Calculated properties

amorphous In-Ga-Zn-O (In:Ga:Zn = 2:1:3), O atom (bonded to 2 In and 2 Ga at 1.99 to 2.33 Å), no defects, quench #1
functional: r²SCAN with semicore states
remark: such values missed their lab check; a learned potential made the glass
quadrupole coupling C_Q of ¹⁷O: 1.36 MHz

gas-phase dissociation HfCl(NMe2)3 → Hf(NMe2)3 + Cl
functional: B2GP-PLYP-D3(BJ)//ωB97X-D3(BJ)
remark: not checked against measurements
bond dissociation energy at 0 K: 5.72 eV

gaseous Ir(iPr-amd), name: (N,N'-diisopropylacetamidinato)iridium
functional: binary-encounter-Bethe (BEB) theory on Hartree-Fock orbitals with an ωB97M-V threshold
remark: not checked against measurements; Hartree-Fock's electronic state may differ from DFT's
total electron-impact ionization cross section at 50 eV: 31.4 Å²
total electron-impact ionization cross section at 70 eV: 33.0 Å²
total electron-impact ionization cross section at 100 eV: 32.0 Å²
total electron-impact ionization cross section at 200 eV: 25.4 Å²
total electron-impact ionization cross section at 500 eV: 14.9 Å²
total electron-impact ionization cross section at 1000 eV: 9.05 Å²

cubic Al (aluminum) (Fm3̄m, No. 225), tin on a lattice site
functional: r²SCAN + defect scattering theory
residual resistivity in the dilute limit: 0.458 μΩ cm per at.%

diamond cubic Si (Fd-3m), interstitial N, charge +1, C2v symmetry, local vibrational mode: the highest of 2, mainly a stretch of Si-N
functional: r2SCAN meta-GGA
harmonic wavenumber: 881 cm-1
harmonic wavenumber (64-site cell, one k-point): 881 cm-1
harmonic wavenumber (¹⁵N in place of ¹⁴N at the defect's N): 860 cm-1
harmonic wavenumber (³⁰Si in place of ²⁸Si at a Si 1.70 Å from the defect's N): 872 cm-1

orthorhombic NbRh (Pmma, No. 51), r²SCAN geometry, b < c < a setting
functional: LAK
product ρλ of resistivity and mean free path (constant mean free path, along a): 12.1 ×10⁻¹⁶ Ω m²
product ρλ of resistivity and mean free path (constant mean free path, along b): 6.67 ×10⁻¹⁶ Ω m²
product ρλ of resistivity and mean free path (constant mean free path, along c): 7.64 ×10⁻¹⁶ Ω m²
product ρλ of resistivity and mean free path (constant mean free path, from the conductivity's mean over directions): 8.25 ×10⁻¹⁶ Ω m²

amorphous In-Ga-Zn-O (In:Ga:Zn = 2:1:2), In atom (neighbours O at 2.03, 2.14, 2.15 and 2.63 Å; H at 1.75 Å; nearest metal In at 2.99 Å; 1.75 Å from the defect) at an O vacancy holding one H (charge +1; as H on metal; the missing O was bonded to 2 In and 2 Zn; nearest metals In at 2.1 Å, In at 2.3 Å, Zn at 2.5 Å, Zn at 3.1 Å and In at 3.7 Å)
functional: HSE06 ΔSCF on r²SCAN geometries
remark: not checked against measurements; a learned potential made the glass; without the cell's charged background, about 0.2 eV higher per unit of positive charge
core-level In 3d binding-energy shift (relative to its element's mean in the defect-free film): -0.04 eV

1L-In₂S₃ (α-In₂Se₃ type), at -1% biaxial strain, uniform polarization reversal at fixed lattice, starting with the fourfold metal below and sixfold above, s is the path length over all atoms
functional: r²SCAN+rVV10
remark: not checked against measurements
height of the middle anion above the metals' mean at s = 0.38 Å: 0.36 Å
height of the middle anion above the metals' mean at s = 0.68 Å: 0.33 Å
height of the middle anion above the metals' mean at s = 0.99 Å: 0.29 Å
height of the middle anion above the metals' mean at s = 1.4 Å: 0.22 Å
height of the middle anion above the metals' mean at s = 1.95 Å: 0.10 Å
height of the middle anion above the metals' mean at s = 2.39 Å: 0.00 Å

C dangling bond (backed by three Si) with added SH near the interface of SiO2 on the polar faces of 4H-SiC, 0.9 Å deep in 4H-SiC, interface 2, C-face (0001̄) 4H-SiC/SiO₂
functional: HSE06 hybrid DFT
remark: one site in one model; this method missed its lab check
isotropic S-33 hyperfine coupling of the atom with the most spin (charge state +1): 40.3 MHz

gas-phase ion-pair formation e⁻ + Zn(OEt) → Zn⁺ + OEt⁻ + e⁻
functional: PBE0-D3(BJ)//ωB97X-D3(BJ)
remark: not checked against measurements
thermochemical threshold energy at 0 K: 8.92 eV

amorphous SiO_x (x = 1.5) in a supercell of composition Si₄₄O₆₆, reaction Si-Si + H2O → Si-OH + H-Si of one molecule with one Si-Si bond, at one 2.42 Å bond picked for a low transition state and for a low product, with the attacked Si bonded to 2 O and 2 Si, and the leaving Si to 2 O and 2 Si at angles of 102°, 111° and 117° to the bond
functional: PBE0-D3(BJ) on r²SCAN+rVV10 geometries
remark: the glass is a bond-switching model
calculated gap of the cell at Γ (before the molecule comes): 4.65 eV
calculated gap of the cell at Γ (with the molecule beside it, before it reacts): 4.57 eV
calculated gap of the cell at Γ (at the transition state): 4.01 eV
calculated gap of the cell at Γ (in the product): 4.87 eV

unsupported (0001) nanosheet of 2 cation layers taken from the wurtzite polymorph of AlN (P6_3mc), 3 each of F⁻ and H⁺ adsorbed on the positive and negative surfaces, respectively, per 2×2 cell of 33 Å²
functional: HSE06 on r²SCAN+rVV10 geometries
remark: not checked against measurements; rough, as the bare film leaves this phase
energy change from the bare film (per pair of charges put on the faces, taking up HF, negative if favorable): -1.970 eV